First-principles data

The (10-11) surface plane of rhombohedral B6C (space group No. 166) (terminated by half a layer of C, with C beneath) was studied in DFT (r2SCAN), where its WF equals 4.86 eV.
Within r²SCAN with HSE06 band edges, S on F's site in Cs2HfF6 (space group P-3m1) (remark: further charges may be stable) is found to have an ε(3+/+) − Ev of 2.58 eV, an Ec − ε(3+/+) of 7.00 eV, an ε(+/0) − Ev of 3.74 eV, an Ec − ε(+/0) of 5.83 eV, an ε(0/−) − Ev of 5.33 eV and an Ec − ε(0/−) of 4.25 eV.